compound  symmetry  case  theory  remark  result
amorphous SiO$_{2}$ surface with an OH density of 4.1 nm⁻²  -  Hf(NO3)4 adsorbed on a full inhibitor layer of (dimethylamino)trimethylsilane (bound by SiMe3(NMe2) + H* → SiC3H9* + C2H7N; 2.8 per nm²), less one molecule per cell,, slab cell with a surface area of 1.45 nm²  transition-state theory on optB88-vdW//r2SCAN+rVV10  not checked against measurements; one patch of a glass that a learned potential made; the slab has a lower form; with estimated vibrations  molecular desorption activation energy from the local Arrhenius slope at 250 °C 1.12 eV; log10 of the molecular desorption rate constant in s⁻¹ at 150 °C 6.8; log10 of the molecular desorption rate constant in s⁻¹ at 250 °C 9.4; log10 of the molecular desorption rate constant in s⁻¹ at 350 °C 11.1
reaction Co(iPr-dad)2(g) + 2 SiH4(g) → CoSi2(s) + 8/3 CH3CCH(g) + 2 CH3CN(g) + C2H4(g) + 2 HCN(g) + 26/3 H2(g)  -  iPr-dad: 1,4-diisopropyl-1,4-diazabutadiene  rev-vdW-DF2  this method missed its lab check, putting depositions too far uphill  electronic energy of reaction 10.66 eV; Δ$_{r}$G at 200 °C, p$_{i}$ = 1 bar for every gas -0.45 eV; Δ$_{r}$G at 300 °C, p$_{i}$ = 1 bar for every gas -2.39 eV; Δ$_{r}$G at 400 °C, p$_{i}$ = 1 bar for every gas -4.35 eV
a Ga vacancy with added H near the interface of amorphous Al2O3 on amorphous InGa3Zn2O8  -  2.2 Å into the amorphous InGa3Zn2O8 from interface 1  r2SCAN meta-GGA  one site in one model; not checked against measurements  binding energy of H relative to a free H atom (positive if bound), Fermi level at the VBM of amorphous InGa$_{3}$Zn$_{2}$O$_{8}$ 4.97 eV
MoSi2  I4/mmm  C11b structure, in tension along [100], other stresses relaxed  r2SCAN meta-GGA  -  stored elastic energy at 1% elongation 1.6 meV/atom; stored elastic energy at 2.5% elongation 9.6 meV/atom; stored elastic energy at 5% elongation 36.8 meV/atom; stored elastic energy at 7.5% elongation 79.3 meV/atom; stored elastic energy at 10% elongation 134.6 meV/atom; stored elastic energy at 12.5% elongation 200.7 meV/atom
amorphous mixed oxide of indium, gallium and zinc in the atomic proportions 2:1:2  -  O atom (neighbours Zn at 2.01 Å (which has 4 O), Zn at 2.03 Å (4 O), In at 2.14 Å (5 O), In at 2.31 Å (4 O); 2.43 Å from the defect) at an O vacancy (charge 0; the missing O was bonded to 3 In and 1 Ga; nearest metals Ga at 1.6 Å, In at 1.9 Å, In at 2.4 Å, In at 2.4 Å and Ga at 3.5 Å)  r2SCAN with a full core hole  such values missed their lab check; a learned potential made the glass  O K-edge absorption onset shift relative to the same atom without the defect -0.03 eV; O K-edge XAS centroid shift vs. the same atom in the defect-free structure -0.21 eV
InP (F-43m) with C on 3.7% of the P sites (7.3×10²⁰ cm⁻³)  -  periodic array of neutral dopants, at the undoped r2SCAN+rVV10 lattice, no spin-orbit coupling  LAK on r2SCAN geometries  the same calculation in HSE06 missed its lab check  theoretical change in the gap between the host-like VBM and CBM on doping -0.178 eV
amorphous In2O3  -  O atom (neighbours In at 2.04 Å (which has 4 O), In at 2.09 Å (5 O), In at 2.14 Å (4 O)), defect-free, quenched sample 3, 1 eV broadening, energy scale calibrated to ZnO's measured peak  r2SCAN with half a core hole  such values missed their lab check; a learned potential made the glass  location of the 5th of 5 maxima in the O K-edge absorption cross-section 544.6 eV
interstitial O$_{2}$ molecule in a-InGaO with In:Ga = 3:1  -  site next to a void, relaxing at q = 0 to triplet O$_{2}$ with one O–In bond of 2.49 Å and no metal bond on the other O  r2SCAN meta-GGA  a learned potential made the glass; not checked against measurements, and a related check on crystals missed; one site in one model  E$_{c}$ − ε(2-/0) -0.07 eV